Sc4As2O (I4/mmm), (101) surface by r²SCAN+rVV10 => E_vac − E_F 3.01 eV